Calculated properties

rev-vdW-DF2//r2SCAN+rVV10 run on initially bare Si0.5Ge0.5(100), with buckled dimers (p(2×2)), after adsorbing 3.3 Br per nm², reaction 1/2 Br2(g) → Br(surface), 1.23 nm² cell (remark: r2SCAN+rVV10 missed its lab check on metals; one random arrangement of the alloy) finished: mean reaction energy (from zero up to this coverage) = -2.04 eV, mean reaction energy (from 1.6 per nm² up to this coverage) = -2.09 eV
optB88-vdW//rev-vdW-DF2 run on adsorbed AlI on NiAl(110) (mixed Al/Ni termination, O precoverage 10.7 nm⁻²), A = 0.94 nm² (remark: the same calculation in rev-vdW-DF2 missed its lab check on clean surfaces; the surface itself rearranges) finished: adsorption energy (negative if bound) = -3.84 eV, change in adsorption energy from the clean surface (positive if weaker) = -1.48 eV
HSE06 run on alpha-GaN, La_Ga, electrically neutral (remark: from a small supercell, whose images affect the defect strongly) finished: on-site force constant of La (softest direction) = 17.3 eV/Å², on-site force constant of La (intermediate direction) = 18.4 eV/Å², on-site force constant of La (stiffest direction) = 18.4 eV/Å²
LAK on r2SCAN geometries run on amorphous In-Ga oxide (In:Ga = 3:1), O atom (bonded to 4 In; 3.49 Å from the defect) at an O vacancy (charge 0; the missing O was bonded to 3 In and 1 Ga; nearest metals Ga at 1.6 Å, In at 1.9 Å, In at 2.4 Å, In at 2.5 Å and In at 3.7 Å) (remark: such values missed their lab check; a learned potential made the glass) finished: quadrupole coupling C_Q of ¹⁷O = 1.66 MHz